With the study of doping limits (r²SCAN+rVV10, against HSE06's band edges), we obtain for Li2GeSe3 (Cmc21, No. 36) a n-type doping limit below the conduction-band bottom of 0.56 eV.

With the study of doping limits (r²SCAN+rVV10, against HSE06's band edges), we obtain for K2Sn2O3 (P42/nnm, No. 134) a n-type doping limit below the conduction-band bottom of -0.05 eV.